Calculated properties

compound, symmetry, theory, remark, formation energy per atom [eV per atom], measured
hexagonal ZnAu5, "P-62m, No. 189", PET-OMat-S (machine-learned potential), -, -0.09, -
hexagonal IrTiSi, "P-62m, No. 189", DFT-HSE06, doubtful: it includes the strain energy of another functional's geometry, -1.13, -
MnCo4Ga3, Pmmm, DFT-r2SCAN, doubtful, -0.24, -
trigonal HfNb2Ba3O9, "P-3m1, No. 164", DFT-PBEsol, -, -3.17, -
trigonal LuHBrI, "P-3m1, No. 164", DFT-r2SCAN, doubtful: it includes the strain energy of another functional's geometry, -1.56, -
Ni8SbP2, C2/m, DFT-r2SCAN, -, -0.33, -
tetragonal CdMnS2, "P-4m2, No. 115", DFT-r2SCAN, not the ground state; doubtful: it includes the strain energy of another functional's geometry, -0.74, -
trigonal ZrI2, "P-3m1, No. 164", r2SCAN+D3(BJ), -, -1.13, ZrI2 (phase not stated): formation enthalpy -259 kJ/mol (298 K)